a mean-field microkinetic model on rev-vdW-DF2 (worse than guessing on published processes) predicts that a thermal ALD recipe for PtSi (pulse order: Pt(CH3)2(CO)2, SiH3Cl) on PtSi(011) with Si surface termination (b < a < c cell) (doses: 10 Pa for 2 s then 100 Pa for 10 s, with 5 s purges) (remark: this model missed its lab check; growth from the precursor alone may be false; the model has no sink for the precursor's carbon, so any that stays limits growth; some by-products' volatility is assumed; saturation is unsure, as dense layers rebuild the surface; by-products leave only because the model's crowding weakens their binding; unlimited, CVD-like growth from an endless supply of gas, with solid C favoured) has a net Pt GPC at 300 °C of 0.81 atoms/nm², a net Si GPC at 300 °C of 0.81 atoms/nm², a net Pt GPC at 400 °C of 5.1 atoms/nm² and a net Si GPC at 400 °C of 5.1 atoms/nm².